Crystal & Method & Remark & Valence offset (film less substrate) [eV] & Conduction offset (film less substrate) [eV] \\
\hline
rock-salt MgO(100)/tetragonal AuI(001), lattice match 2 & r2SCAN+rVV10 with HSE06 band edges & - & -1.39 & 3.20 \\
F-43m BAs(110) on Ia-3 Sc2O3(110) & r2SCAN+rVV10 with HSE06 band edges & - & 4.29 & 0.359 \\
cubic KCl(100)/orthorhombic BaCeO3(010) & r2SCAN+rVV10 with HSE06 band edges & - & -1.41 & 1.29 \\
orthorhombic CaCl2(010)/cubic PbS(100) & r2SCAN+rVV10 with HSE06 band edges & - & -2.90 & 3.70 \\
orthorhombic YF3(101)/M'-GdTaO4(010) & r2SCAN+rVV10 with HSE06 band edges & 4f levels left out & -2.01 & 2.70 \\
cubic ZnS(100)/monoclinic AlGa3N4(010) [wurtzite (11-20)] & r2SCAN+rVV10 with HSE06 band edges & - & -0.190 & -0.519 \\
cubic PbSe(100)/orthorhombic SiS2(010) & r2SCAN+rVV10 with HSE06 band edges & - & 2.41 & -1.15 \\
perovskite YScO3(100)/cubic Cu3NbS4(110) & r2SCAN+rVV10 with HSE06 band edges & - & -1.52 & 2.20 \\
4H SiC(10-10) on Pmc21 AlGaN2(010) [wurtzite (10-10)] & r2SCAN+rVV10 with HSE06 band edges & - & 1.03 & -0.220 \\
TiO2(110) (P42/mnm)/tetragonal CuInSe2(101) & r2SCAN+rVV10 with HSE06 band edges & - & -2.49 & 0.147 \\
I-42d AgGaS2(101) on I-42d AgAlS2(101) & r2SCAN+rVV10 with HSE06 band edges & - & 0.341 & -0.580 \\
cubic NaCl(110)/pyrochlore La2Zr2O7(110) & r2SCAN+rVV10 with HSE06 band edges & - & -0.758 & 0.381 \\